At the RPBE level, the (001) surface plane of simple cubic germanium (13.5 Å thick) shows a density of states within about 0.2 eV of the Fermi level of 0.630 states/eV per atom.
According to GGA-PBEsol, the (10-11) surface plane of Cu2La (#191) (5.3 Å thick) has a density of states within about 0.2 eV of the Fermi level of 0.838 states/eV per atom.
At the LDA (VWN) level, the (001) surface plane of ordered W0.5Mo0.5 (#74) (17.8 Å thick) shows a density of states within about 0.2 eV of the Fermi level of 0.646 states/eV per atom.
At the GGA-PBEsol level, the (010) surface plane of MnMo (#65) (8.5 Å thick) shows a density of states within about 0.2 eV of the Fermi level of 1.116 states/eV per atom, a spin polarisation near the Fermi level of 24.64 % and a largest spin moment on one atom of 2.211 μB.
At the LDA level, Ru2NbTi (#123) shows a density of states within about 0.2 eV of the Fermi level of 0.762 states/eV per atom and a mean Fermi velocity of 3.512 10⁵ m/s.
According to GGA-PBEsol, InLuLi2 (#225) has a density of states within about 0.2 eV of the Fermi level of 0.224 states/eV per atom and a mean Fermi velocity of 3.995 10⁵ m/s.
According to LDA, potarite (HgPd) (#123) has a density of states within about 0.2 eV of the Fermi level of 0.251 states/eV per atom and a mean Fermi velocity of 9.898 10⁵ m/s.
According to r²SCAN, the (100) surface plane of ordered Ta0.25Nb0.75N (#44) (4.4 Å thick) has a density of states within about 0.2 eV of the Fermi level of 0.755 states/eV per atom.